Computed values

Within a mean-field microkinetic model on r²SCAN+rVV10//rev-vdW-DF2 (worse than guessing on published processes), tungsten thermal ALD on the W(110) surface by alternating WBr5 and CH3CH2OH pulses (doses: 10 Pa for 2 s then 100 Pa for 10 s, with 5 s purges) (remark: this model missed its lab check; no growth of W, with solid C favoured; that may be false, as this functional puts deposition too far uphill) is found to have a net W growth per cycle (400 °C) of 0.00 atoms/nm².